Crystal & Space group & System & Theory & Result & expt. \\
\hline
WMo3 & No. 166 & uniaxially strained by +2.4% along [1-100] & DFT-PBE & average Poisson strain -0.726 % & - \\
NbBr5 & No. 87 & - & r²SCAN+D3(BJ) & theoretical E_g 1.28 eV & NbBr5 (phase not stated): band gap 2.0 eV \\
ScGaAs2 & No. 166 & - & PET-MAD-S 1.6 (machine-learned potential) & bulk modulus 89 GPa & - \\
PbSiCSn & No. 156 & - & DFT-PBEsol & DOS within ~0.2 eV of E_F 0.313 states/eV per atom; avg. Fermi velocity v_F 7.713 10⁵ m/s & - \\